Q: What does DFT (PBEsol) give for substitutional germanium on the indium site (Ge_In) in Cu17 In2 in R-3m, #166 (1 of 4 replaced)?
A: The density of states N(E) averaged over approximately EF ± 0.4 eV is 0.347 states/eV per atom.

Task: estimate the DFT (r2SCAN) result for a neutral Si vacancy (site 2 of 3) in TiNbNi2Si4 in P4mm (32-atom cell).
Answer: density of states N(E) averaged over approximately EF ± 0.4 eV 0.599 states/eV per atom

Task: estimate the DFT (PBEsol) result for Co1 Cu3 Mg1 Y1 in R3m, #160.
Answer: density of states N(E) averaged over approximately EF ± 0.4 eV 0.668 states/eV per atom and excess enthalpy over a mechanical mixture of F-43m MgYCu4 and F-43m MgYCo4 36.26 meV atom⁻¹

Task: estimate the hybrid DFT (HSE06) result for substitutional beryllium on the chromium site (Be_Cr) in AlB2-type CrB2 in P6/mmm, #191 (1 of 8 replaced).
Answer: density of states N(E) averaged over approximately EF ± 0.4 eV 0.153 states/eV per atom, spin polarization around the Fermi energy 16.66 %, cell spin magnetic moment 15.92 Bohr magnetons and maximum atom-resolved spin moment 2.491 Bohr magnetons

Q: What does rVV10 give for Ca3Cu2O4Br2 in I4/mmm?
A: The density of states N(E) averaged over approximately EF ± 0.4 eV is 0.151 states/eV per atom.

Q: What does hybrid DFT (HSE06) give for a neutral molybdenum-on-niobium antisite (Mo_Nb) in Mo1 Nb1 O4 in I-4m2, #119 (calculated in a cell of 30 atoms) (remark: doubtful: the run may have ended in a false, metastable or unconverged electronic or spin state)?
A: The density of states N(E) averaged over approximately EF ± 0.4 eV is 0.236 states/eV per atom.

Task: estimate the r2SCAN+D3(BJ) result for As substituting for S (site 3 of 5) in Hf3S5Te in P3m1 (1 in 20).
Answer: density of states N(E) averaged over approximately EF ± 0.4 eV 0.175 states/eV per atom

Q: What does DFT (PBEsol) give for substitutional silicon on the palladium site (Si_Pd) in A15 V3Pd (Si doping level: 25%)?
A: The density of states N(E) averaged over approximately EF ± 0.4 eV is 0.994 states/eV per atom.

Task: estimate the DFT (PBEsol) result for the neutral gallium vacancy (V_Ga) (site 2 of 3) in Au1 Ga4 La2 Pd3 in P-4m2, #115 (calculated in a cell of 30 atoms).
Answer: density of states N(E) averaged over approximately EF ± 0.4 eV 0.666 states/eV per atom

Q: What does DFT-LDA give for S8 Sn2 Ti1 Zr1 in P2/m, #10?
A: The density of states N(E) averaged over approximately EF ± 0.4 eV is 0.202 states/eV per atom.

Task: estimate the DFT-LDA result for C1 Ge1 Sn2 in Pmc21, #26.
Answer: density of states N(E) averaged over approximately EF ± 0.4 eV 0.117 states/eV per atom

Q: What does r2SCAN+rVV10 give for a neutral lithium interstitial (Li_i) in S8 Sn1 Ta1 W2 in Imm2, #44 (calculated in a cell of 24 atoms) (remark: doubtful: the cells may differ in a second way, such as a distortion that only some of them made, so their differences needn't come from the stated change)?
A: The density of states N(E) averaged over approximately EF ± 0.4 eV is 0.218 states/eV per atom.

Task: estimate the hybrid DFT (HSE06) result for the neutral calcium vacancy (V_Ca) (site 1 of 2) in Ca4 Hf1 N8 Nb3 in R-3m, #166 (calculated in a cell of 32 atoms).
Answer: density of states N(E) averaged over approximately EF ± 0.4 eV 0.204 states/eV per atom

Q: What does DFT (PBEsol) give for a (010)-oriented surface of Ru1 Sb1 in Pnma, #62 (5.7 Å slab)?
A: The density of states N(E) averaged over approximately EF ± 0.4 eV is 1.167 states/eV per atom.

Task: estimate the r2SCAN+SOC result for substitutional zinc on the aluminum site (Zn_Al) (site 5 of 5) in Al9 Ni2 in P21/c, #14 (1 of 36 replaced).
Answer: density of states N(E) averaged over approximately EF ± 0.4 eV 0.304 states/eV per atom

Q: What does DFT (r2SCAN) give for Bi1 La2 Te1 in I41/amd, #141?
A: The density of states N(E) averaged over approximately EF ± 0.4 eV is 0.506 states/eV per atom.